Computed values

According to HSE06-D3(BJ)//r2SCAN+rVV10 with a CCSD(T) cluster correction, the reaction O-MoCl4* + H2S → O-MoCl3(SH)* + HCl (co-reactant's ligand exchange; following O-H* + MoCl5 → O-MoCl4* + HCl; the grafted Mo is bonded to one O of the surface) on α-cristobalite SiO₂(101) with 4.9 Q3 silanols (single Si-OH) per nm² (1.63 nm² cell) (remark: r2SCAN+rVV10 missed its lab check on barriers) has an activation barrier (from the adsorbed state) of 0.72 eV, a transition-state energy (relative to the separated reactants) of 0.02 eV, a reverse barrier (from the adsorbed products) of 0.50 eV and an overall barrier (largest rise from any state to a later one, desorption included) of 0.76 eV.
At the a collision-limit estimate on PBE0-D3(BJ) level, the gas-phase reaction B(hmds)3 → B(hmds)2 + hmds (hmds: bis(trimethylsilyl)amido) (remark: not checked against measurements) shows a log10 of an upper bound on the high-pressure rate constant in s⁻¹ (200 °C) of -21.4, a log10 of an upper bound on the high-pressure rate constant in s⁻¹ (300 °C) of -13.3 and a log10 of an upper bound on the high-pressure rate constant in s⁻¹ (400 °C) of -7.6.
At the RPBE//r2SCAN+rVV10 level, the removal of one surface atom as W(g) on clean W(110) surface after uptake of 10.6 F atoms/nm² (0.85 nm² cell) (remark: not checked against measurements; an upper bound) shows a removal energy (at the easiest site found, with any ligands taken from the surface) of 7.61 eV.
At the ωB97X-D3(BJ) level, gaseous BF(NH2) (name: amidofluoroboron) shows a zero-point energy of 0.860 eV, a lowest harmonic wavenumber of 422 cm-1 and a highest harmonic wavenumber of 3726 cm-1.
At the ωB97M-V//PBE0-D3(BJ) level, the gas-phase reaction SbH2(SiMe3) → SbH2 + SiMe3 shows a bond dissociation enthalpy at 298 K of 257.7 kJ/mol, a Gibbs energy of reaction at 298 K and 1 bar of 211 kJ/mol, a Gibbs energy of reaction at 500 K and 1 bar of 179 kJ/mol and a Gibbs energy of reaction at 700 K and 1 bar of 148 kJ/mol.
According to optB88-vdW//rev-vdW-DF2, the reaction cyclo[C(C(C)(CH2))CHCHC(CO)CHCH]* → cyclo[C(C(C)(CH2))CHCHCCHCH]* + CO* on Ru(10-11) (remark: the same calculation in rev-vdW-DF2 missed its lab check) has an activation barrier from the adsorbed reactant of 0.99 eV.
According to LDA on r2SCAN geometries, slip along [0001] on the (10-10) plane of zinc sulphide in P6₃mc (between atomic planes 2.20 Å apart) (remark: not checked against measurements; a relaxation didn't converge; the crystal came apart on this path, so it's no barrier to slip) has a unstable stacking fault energy (relaxed only along the normal) of 1653 mJ/m².
At the HSE06 on r2SCAN+rVV10 geometries level, zinc blende AlN with Ca on 12.5% of the cation sites and Ge on 12.5% of the cation sites (stress-free, one quasi-random Al36Ca6Ge6N48 cell) (remark: not checked against measurements) shows a highest filled level relative to the wurtzite phase's (aligned at the anions) of -0.23 eV and a lowest empty level relative to the wurtzite phase's (aligned at the anions) of 0.05 eV.
According to ωB97M-V/SMD//B3LYP-D4 with 12 explicit outer waters, aqueous [Cu(C2H7NO)(OH)(H2O)2]⁺ (square pyramidal, doublet, ligand bound by 1 alcohol OH and 1 amine N, protonated at coordinated alcohol O; ligand, in any protonation state: ethanolamine) has a total intrinsic atomic orbital charge on the outer waters of 0.10 e.
At the r2SCAN level, Pca21-phase HfO₂ doped with 6.25% Gd and 3.12% Ce (cation-site basis) and containing 1.56% compensating O vacancies (O-site basis) (stress-free, one quasi-random Hf29Gd2CeO63 cell) (remark: not checked against measurements) shows a lattice constant a of 5.273 Å, a lattice constant b of 5.064 Å and a lattice constant c of 5.105 Å.
At the PBE0-D3(BJ)//ωB97X-D3(BJ) level, dissociative electron capture by gaseous MgI(NH₂) to give Mg(NH₂) + I⁻ (remark: not checked against measurements) shows a thermochemical threshold energy at 0 K of 0.48 eV.
At the HSE06 level, a dangling bond on a Ge atom back-bonded to three O atoms near the interface between nitrided GeO₂ and Ge(001) (5.1 Å into the amorphous GeO2 from interface 1) (remark: one site in one model; this method missed its lab check) shows a transition level above valence band of Ge (0/-1) of 0.42 eV.
At the HSE06 on r2SCAN+rVV10 geometries level, scandium-doped ZrO₂, monoclinic P21/c polymorph, 18.8% cation-site substitution, 4.69% of O sites vacant as compensation (stress-free, one quasi-random Zr26Sc6O61 cell) (remark: not checked against measurements; a more distorted form of the stress-free polar phase is lower) shows an energy relative to the polar Pca21 phase of -82.5 meV per formula unit.
According to r2SCAN+rVV10, a free-standing (001) film of 5 cation layers cut from β (C2/m) Ga2O3 (indexed on a 12.2 × 3.0 × 5.8 Å cell, bare) (remark: not checked against measurements) has a mean bond length in cation layer 1 (counted from the face with the higher vacuum level) of 1.867 Å, a mean bond length in cation layer 2 (counted from the face with the higher vacuum level) of 1.913 Å, a mean bond length in cation layer 3 (counted from the face with the higher vacuum level) of 1.932 Å, a mean bond length in cation layer 4 (counted from the face with the higher vacuum level) of 1.881 Å and a mean bond length in cation layer 5 (counted from the face with the higher vacuum level) of 1.857 Å.
At the HSE06 level, N on O's site next to N on O's site in bixbyite In2O3 in Ia-3 (charge +1, spin 1/2, about C2 symmetry, nucleus: O with 4 In at 2.11 to 2.24 Å, 2.92 Å from the atom with the most spin, mean of 2 alike) (remark: rough, as it's sensitive to the k-mesh) shows an isotropic ¹⁷O hyperfine coupling a of 2.08 MHz and an axial ¹⁷O hyperfine coupling b (A∥ = a + 2b) of -1.24 MHz.
According to ωB97M-V//PBE0-D3(BJ), the gas-phase reaction CoCp(CO)(PEt3) → CoCp(PEt3) + CO (remark: this method missed its lab check; the functionals disagree widely) has a bond dissociation enthalpy at 298 K of 116.1 kJ/mol, a Gibbs energy of reaction at 298 K and 1 bar of 60 kJ/mol, a Gibbs energy of reaction at 500 K and 1 bar of 22 kJ/mol and a Gibbs energy of reaction at 700 K and 1 bar of -16 kJ/mol.
According to rev-vdW-DF2, the bond scission of adsorbed CH₃NHCH₂C that gives CH₃NHCHC* and H* on nickel (111) (remark: not checked against measurements) has a reaction energy (each species adsorbed separately) of -0.18 eV.
According to RPBE//r2SCAN+rVV10, the reaction GeH4(g) + H* → GeH3* + H2(g) (exchange with a surface group; the molecule's Ge atom gives one of its own H atoms to the leaving group, and takes the surface's) at a surface Si atom on strained Si(001)-2x1:H (−1.5% in-plane, negative for compression) (2.29 nm² cell) (remark: not checked against measurements) has an adsorption energy before reaction (negative if bound) of 0.18 eV, a reaction energy (from the separated reactants to the separated products) of -0.08 eV, a reaction energy (from the separated reactants to the adsorbed products, before desorption) of -0.09 eV and a desorption energy of the gaseous product of 0.00 eV.
At the PBEsol level, anatase-phase TiO₂ with 2 Zn substituted for Ti and 2 O atoms removed in a cell of 8 formula units (lowest arrangement found, stress-free, space group P21, the ideal anatase cell's axes a ≤ b, single domain at 0 K and fixed strain) (remark: the same calculation in r2SCAN+rVV10 missed its lab check; the anatase cell is probably only metastable; the anatase cell is partly reconstructed) shows a permittivity between fields of ±1 MV/cm (along b) of 25.5, a polarization induced by 1 MV/cm (along b) of 2.17 μC/cm² and an energy density stored at 1 MV/cm (along b) of 1.08 J/cm³.
According to LC-ωPBE-D3(BJ)/SMD//B3LYP-D4 with no outer waters, the reaction [RuO₂F(OH)(H₂O)] + HF ⇌ [RuO₂F₂(H₂O)] + H₂O in aqueous solution (remark: not checked against measurements, and ωB97M-V/SMD's mean absolute error on binding constants is 8.1 log units) has a log10 of the equilibrium constant at 25 °C of 0.1.
According to HSE06 on r2SCAN geometries, an O atom (bonded to 2 In and 1 Ga; 3.94 Å from the defect) at interstitial H (charge -1; as H on metal; nearest metals Zn at 1.8 Å, Zn at 2.0 Å, Ga at 2.0 Å, Ga at 2.8 Å and Zn at 3.1 Å) in amorphous InGaZnO4 (cooled at 3 K/ps) (remark: such values missed their lab check; a learned potential made the glass; usually not the lowest form at this charge) has a quadrupole coupling C_Q of ¹⁷O of 5.08 MHz.
According to r2SCAN, an O atom (bonded to 1 In, 1 Ga and 2 Zn at 1.91 to 2.34 Å) in a-In–Ga–Zn–O with cation ratio In:Ga:Zn = 2:2:1 (defect-free, quenched sample 5) (remark: such values missed their lab check; a learned potential made the glass) has a quadrupole coupling C_Q of ¹⁷O of -1.83 MHz and a field-gradient asymmetry η of 0.21.
According to ωB97X-D3(BJ), the transition state of the gas-phase ligand exchange Mo(CH2CHCH2)Cp(CO)2 + AlH3 → MoHCp(CO)2 + AlH2(CH2CHCH2) (singlet path, step 1 of 2) has a magnitude of the imaginary frequency of 369 cm-1, a Mo-Al distance (additional bond between the two reactants) of 3.05 Å, a Mo-Al Mayer bond order (additional bond between the two reactants) of 0.24 and a total Hirshfeld charge on the first reactant's atoms of 0.30 e.
According to HSE06 on r2SCAN geometries, an In atom (bonded to 5 O; 3.42 Å from the defect) at an O vacancy (charge +2; the missing O was bonded to 3 In and 1 Ga; nearest metals Ga at 1.9 Å, In at 2.3 Å, In at 2.5 Å, In at 2.5 Å and In at 3.4 Å) in amorphous In-Ga oxide (In:Ga = 3:1) (remark: such values missed their lab check, which had only other elements; a learned potential made the glass; includes a lasting rearrangement of the glass) has a quadrupole coupling C_Q of ¹¹⁵In of -202 MHz.
At the r2SCAN+rVV10 level, rs-GaN with 33.3 cation% Y (stress-free, one quasi-random Ga32Y16N48 cell) shows an effective coordination number of Ga of 4.3, a mean bond length of Ga of 2.048 Å, an effective coordination number of Y of 5.4, a mean bond length of Y of 2.348 Å, an effective coordination number of N of 4.2 and a mean bond length of N of 2.117 Å.
At the HSE06 level, missing O atom near the interface of amorphous SiO₂ with amorphous InGaZnO₄ (4.3 Å into the amorphous InGaZnO4 from interface 2, at a site bonded to 4 Zn) (remark: one site in one model; this method missed its lab check) shows an isotropic Zn-67 hyperfine coupling of the atom with the most spin (charge state +1) of 242.5 MHz.
At the rev-vdW-DF2 on r2SCAN+rVV10 geometries level, the reaction Si-O + H2O → Si-OH + H-O of one molecule with one Si-O bond in OSG network (SiCOH) of composition Si₃₀C₁₀O₅₅H₃₀ with a third as many CH3 groups as silicon atoms (at one 1.6 Å bond picked as typical, with the attacked Si bonded to 4 O, and the leaving O to 2 Si at an angle of 145° to the bond) (remark: the same calculation in r2SCAN+rVV10 missed its lab check on reaction energies; the glass is a bond-switching model) shows a reaction energy (from the free gas and the empty glass, negative if favourable) of 0.38 eV.
At the LAK on r2SCAN geometries level, an In atom (bonded to 5 O; to 6 O without the defect; 2.51 Å from the defect) at an O vacancy (charge 0; the missing O was bonded to 3 In and 1 Zn; nearest metals Zn at 1.8 Å, In at 2.0 Å, In at 2.5 Å, In at 2.7 Å and Zn at 2.8 Å) in amorphous In-Zn oxide (In:Zn = 1:1) (remark: such values missed their lab check, which had only other elements; a learned potential made the glass; the sign means little, as η is near 1) shows a quadrupole coupling C_Q of ¹¹⁵In of -158 MHz.
At the LAK on r2SCAN geometries level, an O atom (bonded to 1 In, 1 Ga and 1 Zn; 3.44 Å from the defect) at an O vacancy holding one H (charge -1; as H on metal; the missing O was bonded to 1 In, 1 Ga and 1 Zn; nearest metals Ga at 2.1 Å, Zn at 2.3 Å, Zn at 3.1 Å, In at 3.4 Å and Zn at 3.5 Å) in amorphous In-Ga-Zn oxide (In:Ga:Zn = 1:3:6) (remark: such values missed their lab check; a learned potential made the glass; it may ionize in a larger cell; metals trap two of the electrons, and in HSE06 such forms are almost never as stable as charge +1) shows a quadrupole coupling C_Q of ¹⁷O of 4.96 MHz.
At the B3LYP-D4/C-PCM level, the second transition state in the aqueous cleavage of the P-O bond of [PH(O)2-OPH(O)2]²⁻ by water (3 further explicit waters, in pure water, associative path; at this point: P-O breaks) (remark: continuum solvation is poor at so high a charge) shows a P-O distance (bond to the leaving group) of 2.118 Å and a magnitude of the imaginary frequency of 122 cm-1.
At the r2SCAN+rVV10 level, the removal of one surface atom as Pd(g) on clean Pd(110) surface after uptake of 18.7 Cl atoms/nm² (0.86 nm² cell) (remark: not checked against measurements; a rebuilt layer, which a real surface needn't reach; an upper bound; its electronic state is in doubt; r2SCAN+rVV10's magnetism here may be an artefact) shows a removal energy (at the easiest site found, with any ligands taken from the surface) of 4.35 eV.
At the DD-PBE0 level, H interstitial in 1:2:1 (In:Ga:Zn) amorphous In-Ga-Zn oxide (remark: a learned potential made the glass; not checked against measurements; only 14 of 32 sites gave a value; in r2SCAN it would probably ionise first at some sites; a larger cell would probably lower r2SCAN's barrier at some sites) shows a standard deviation over sites of the lowest single-hop barrier (charge -1, from H on metal to a hydroxyl) of 0.34 eV.